Computed values

compound, space group, system, theory, remark, result
Ba3SrFe2Se9, P3m1, -, HSE, not the ground state, density of electronic states g(E) within roughly 0.4 eV on either side of the Fermi level 0.280 states/eV per atom; max. atomic spin moment ms 3.583 μ_B
Ca3Ni8Sn, R3m, at 5 GPa, SOGGA, -, density of electronic states g(E) within roughly 0.4 eV on either side of the Fermi level 0.781 states/eV per atom
ZrWMo2S8, P-6m2, -, DFT-LDA, -, density of electronic states g(E) within roughly 0.4 eV on either side of the Fermi level 0.143 states/eV per atom
NbW3SSe7, P3m1, at 3 GPa, HSE06+D3(BJ), -, density of electronic states g(E) within roughly 0.4 eV on either side of the Fermi level 0.170 states/eV per atom
Hf2NbNi4Ge4, Immm, -, AM05, -, density of electronic states g(E) within roughly 0.4 eV on either side of the Fermi level 0.507 states/eV per atom
Mo4Co2NiPt, Pmm2, -, r²SCAN, -, density of electronic states g(E) within roughly 0.4 eV on either side of the Fermi level 0.766 states/eV per atom
NbPt3, P21/m, at 15 GPa, HSE03, -, density of electronic states g(E) within roughly 0.4 eV on either side of the Fermi level 0.351 states/eV per atom
IrPdNi4Ge4Si2, I4mm, +0.8% biaxial strain parallel to (100), r2SCAN+rVV10+SOC, -, density of electronic states g(E) within roughly 0.4 eV on either side of the Fermi level 0.458 states/eV per atom
Sc3SnO2, P6_3/mmc, [0001]–[1-100] shear strain: +2.25%, GGA-PBEsol, -, density of electronic states g(E) within roughly 0.4 eV on either side of the Fermi level 0.489 states/eV per atom; strain energy 1.926 meV/atom; shear stress 1.936 GPa
Sn5S6Te4, P3m1, -, r2SCAN+D3(BJ), -, density of electronic states g(E) within roughly 0.4 eV on either side of the Fermi level 0.241 states/eV per atom
Sc3TeS2, P-3m1, at 2 GPa, rev-vdW-DF2, -, density of electronic states g(E) within roughly 0.4 eV on either side of the Fermi level 0.594 states/eV per atom
LaAlBi2, P6/mmm, -, r²SCAN, doubtful, density of electronic states g(E) within roughly 0.4 eV on either side of the Fermi level 0.244 states/eV per atom